{"formula": "amorphous InGaZnO4 (cooled at 270 K/ps)", "case": "O atom (bonded to 2 In and 2 Zn; 3.51 Å from the defect) at an O vacancy holding one H (charge -1; as H on metal; the missing O was bonded to 1 In, 1 Ga and 1 Zn; nearest metals Zn at 1.6 Å, In at 2.0 Å, Ga at 2.5 Å, Zn at 3.1 Å and Zn at 3.5 Å)", "xc": "DFT-r2SCAN", "remark": "such values missed their lab check; a learned potential made the glass; it may ionize in a larger cell; metals trap two of the electrons, and in HSE06 such forms are almost never as stable as charge +1; includes a lasting rearrangement of the glass", "quadrupole coupling C_Q of ¹⁷O [MHz]": 2.93, "field-gradient asymmetry η": 0.58}